orthorhombic Al3InN4 (Cmmm, no. 65), neutral vacant N site (VN) (next to 4 Al and 2 In), 32-atom cell
functional: HSE06
computed largest E_g near the Fermi energy: 3.095 eV
computed energy gap between occupied and unoccupied states: 0.000 eV

(100) tetragonal In2PdRhLa surface (P4/nmm, no. 129), 6.8 Å film
functional: r²SCAN
⟨d_NN⟩: 2.683 Å
slab thickness between the outermost nuclei: 5.450 Å
minimum nearest-neighbour distance: 2.563 Å

monoclinic SnVHf2Se8 (P2/m, no. 10), ultrathin sheet, 1 layer
functional: rVV10
remark: not the ground state
E_f: -0.71 eV per atom

V3C (Pnma)
functional: r²SCAN+rVV10
E_f: -0.41 eV per atom

YSc3Al3N7 (Cm), neutral N vacancy (site 4 of 7), 42-atom cell
functional: LDA
computed largest E_g near the Fermi energy: 0.502 eV
computed energy gap between occupied and unoccupied states: 0.000 eV

tetragonal AgAuPdY (I-4m2, no. 119)
functional: HSE06
electronic DOS in a window of about ±0.4 eV centered on the Fermi energy: 0.368 states/eV per atom

orthorhombic Zn2NH (Fddd, no. 70)
functional: PET-MAD-S 1.6 (machine-learned potential)
atomic volume: 10.2 A^3/atom

Ca2CuO2Cl2 (I4/mmm), (100) surface, 5.7 Å film
functional: HSE06
remark: doubtful: it includes the strain energy of another functional's geometry
E_surf: 0.89 J/m^2

(11-20) hexagonal ZnPtBa surface (P6_3/mmc, no. 194), 6.6 Å film
functional: HSE06
electron work function: 2.84 eV

tetragonal Mg2SiO4 (I4_1/amd, no. 141), Nb dopant on a Mg site (NbMg), 1 in 8
functional: GGA-PBEsol
substitution energy: 4.44 eV

tetragonal PdFeHf2Sb2 (I-42d, no. 122)
functional: HSE06
calculated density: 10.81 g/cm^3
⟨d_NN⟩: 2.636 Å
unit-cell edge length a: 6.188 Å
c-axis length: 12.24 Å
mean separation ⟨d⟩ between palladium and its 8 closest neighbors: 2.721 Å

(001) orthorhombic VCa3N3 surface (Cmcm, no. 63), 5.0 Å film
functional: r²SCAN+D3(BJ)
CBM depth below vacuum: 1.88 eV

(100) tetragonal GaIn2As2Sb surface (I-4m2, no. 119), 10.7 Å film
functional: vdW-DF2
CBM depth below vacuum: 4.63 eV

In2Te (C2/m), (100) surface, 12.9 Å film
functional: r²SCAN
electronic DOS in a window of about ±0.2 eV centered on the Fermi energy: 0.304 states/eV per atom

cubic YB6 (Pm-3m, no. 221), Cd dopant on an Y site (CdY), 1 in 8
functional: HISS
electronic DOS in a window of about ±0.4 eV centered on the Fermi energy: 0.116 states/eV per atom

monoclinic NiMgP2O7 (C2, no. 5), As dopant on an O site (AsO) (site 1 of 4), 1 in 21
functional: revTPSS
M_tot per cell: 7 μ_B
largest atomic spin magnetic moment: 1.690 μ_B

Au2Zn3 (P-3m1), Pd substituting for Au, 1 in 18
functional: r²SCAN+rVV10
electronic DOS in a window of about ±0.4 eV centered on the Fermi energy: 0.326 states/eV per atom

rhombohedral CuNi2Y (R-3m, no. 166)
functional: GGA-PBEsol
lowest zone-centre optic mode frequency (negative when imaginary): 95.06 1/cm

(10-10) hexagonal Al3CuY3Si2 surface (P-62m, no. 189), 17.8 Å film
functional: HISS
remark: doubtful: it includes the strain energy of another functional's geometry
E_surf: 1.27 J/m^2

TiTaNi2Si2 (Amm2), (010) surface, 5.9 Å film
functional: r²SCAN
electronic DOS in a window of about ±0.2 eV centered on the Fermi energy: 0.795 states/eV per atom

Cu2Ta3NbSb6 (Fmm2)
functional: WC
remark: doubtful: it includes the strain energy of another functional's geometry
ΔE_mix vs. P-4m2 CuNb2Sb3 and P-4m2 CuTa2Sb3: -0.723 meV/atom

monoclinic Pt2TaS2Se4 (Cm, no. 8), ultrathin sheet, 1 layer
functional: rVV10
remark: doubtful: the k-mesh, or the interpolation on it, may be too coarse
electronic DOS in a window of about ±0.2 eV centered on the Fermi energy: 0.632 states/eV per atom

C15 NbCo2 (Fd-3m), Hf substituting for Co, 1 in 16
functional: HSE06
remark: doubtful: it includes the strain energy of another functional's geometry
substitution energy: -0.30 eV

tetragonal SnIn3Sc12 (P4/mmm, no. 123), Cd dopant on an In site (CdIn) (site 1 of 2), 1 in 6
functional: r²SCAN
unit-cell edge length a: 4.522 Å
c-axis length: 18.06 Å
average bond length at the dopant site (12 nearest neighbors): 3.196 Å
relative variation of the volume per atom: -0.155 %

(10-10) trigonal In3NiPd surface (P-3m1, no. 164), 3.8 Å film
functional: HSE06
remark: doubtful
electronic DOS in a window of about ±0.2 eV centered on the Fermi energy: 0.571 states/eV per atom

(10-10) trigonal GaCu4Pt surface (P-3m1, no. 164), 14.4 Å film
functional: AM05
remark: doubtful: it includes the strain energy of another functional's geometry
E_surf: 1.39 J/m^2

perovskite SnBaO3, W dopant on a Ba site (WBa), 1 in 7
functional: r²SCAN+D3(BJ)
remark: doubtful: the moment doesn't fit the electron count, so bands are partly filled on this k-mesh
M_tot per cell: 3.021 μ_B
largest atomic spin magnetic moment: 1.560 μ_B

(100) tetragonal SnCuAg2Se4 surface (I-4, no. 82), 14.7 Å film
functional: HSE06
remark: doubtful: it includes the strain energy of another functional's geometry
E_surf: 0.40 J/m^2

(001) tetragonal Cu2Au surface (I4_1/amd, no. 141), 17.2 Å film
functional: r²SCAN
computed electronic band gap: 0.00 eV

(100) tetragonal IrRuBaGe2 surface (I-4m2, no. 119), 4.3 Å film
functional: GGA-PBEsol
electron work function: 3.71 eV

monoclinic Ga7P2As5 (Cm, no. 8), neutral vacant As site (VAs) (site 5 of 5), 28-atom cell, from the pure elements
functional: PBEsol+D3(BJ)
remark: doubtful: it includes the strain energy of another functional's geometry
formation energy E_f: 3.47 eV

orthorhombic Ga4PdIr3Y2 (C222, no. 21), Ru dopant on an Ir site (RuIr) (4-fold site), 1 in 9
functional: r²SCAN
electronic DOS in a window of about ±0.4 eV centered on the Fermi energy: 0.513 states/eV per atom